Formula; Case; Method; Remark; Thermochemical threshold energy at 0 K [eV]
gas-phase dissociative electron attachment e⁻ + HNiPr2 → NHiPr + iPr⁻; parent molecule: diisopropylamine; ωB97M-V//ωB97X-D3(BJ); not checked against measurements; 3.70
gas-phase dissociative ionization e⁻ + SbH2(NMe2) → SbH2 + NMe2⁺ + 2 e⁻; -; B2GP-PLYP-D3(BJ)//ωB97X-D3(BJ); "not checked against measurements; a ground state's spin is unsure; the ion is taken intact, though it has a lower isomer"; 10.87
gas-phase dissociative electron attachment e⁻ + WO2Me2 → W(O)Me2 + O⁻; -; B2GP-PLYP-D3(BJ)//ωB97X-D3(BJ); "not checked against measurements; a ground state's spin is unsure"; 6.56
gas-phase dissociative electron attachment e⁻ + Si(O)MeF → Si(O)Me + F⁻; -; CCSD(T)//ωB97X-D3(BJ); not checked against measurements; 3.10
reaction Co(PF3)2(g) + e⁻ → Co(PF3)(g) + PF3⁺(g) + 2e⁻; -; PBE0-D3(BJ)//ωB97X-D3(BJ); "not checked against measurements; the double hybrid and the other functionals disagree"; 12.68
gas-phase dissociative electron attachment e⁻ + Zn(OSiMe3) → Zn + OSiMe3⁻; -; B2GP-PLYP-D3(BJ)//ωB97X-D3(BJ); not checked against measurements; -0.85
gas-phase dissociative electron attachment e⁻ + GaMe2(NH3) → GaMe(NH3) + CH3⁻; -; r²SCAN-D4//ωB97X-D3(BJ); not checked against measurements; 1.79
gas-phase dissociative ionization e⁻ + NiCl2(OMe2) → NiCl2⁺ + Me2O + 2 e⁻; -; PBE0-D3(BJ)//ωB97X-D3(BJ); "not checked against measurements; a ground state's spin is unsure"; 12.11
electron-induced breakup of a free PH2(SiH3) molecule into structurally rearranged PH(SiH3)⁺, a neutral hydrogen atom and 2 outgoing electrons; -; r²SCAN-D4//ωB97X-D3(BJ); not checked against measurements; 11.14
gas-phase dissociative electron attachment e⁻ + SiH3(OtBu) → SiH2(OtBu) + H⁻; -; r²SCAN-D4//ωB97X-D3(BJ); not checked against measurements; 3.03
gas-phase ion-pair formation e⁻ + SnH2Me → SnHMe⁺ (rearranged) + H⁻ + e⁻; -; CCSD(T)//ωB97X-D3(BJ); not checked against measurements; 8.48
gas-phase dissociative electron attachment e⁻ + Ta(SiMe3)F4 → Ta(SiMe3)F3⁻ + F; -; r²SCAN-D4//ωB97X-D3(BJ); not checked against measurements; 5.24